DFT results

Ti4S5Se3 in P3m1, no. 156 by GFN1-xTB (tight binding) (remark: doubtful: it relaxed to a cell whose proportions differ from the given one's by over 8%) => density of states within about 0.4 eV of the Fermi energy 0.811 states/eV per atom
KNaNb2O6 in R3m, no. 160, [0001]–[1-100] shear strain: +1.2% by PBEsol (remark: doubtful) => harmonic mean of the directional hole effective masses 1.571 m0
HfNb2TiSi8 in Amm2, no. 38 by PW91 => formation energy -0.44 eV per atom
La2CoGeO6 in P4/mmm by PBEsol => cell volume per atom 11.3 Å³/atom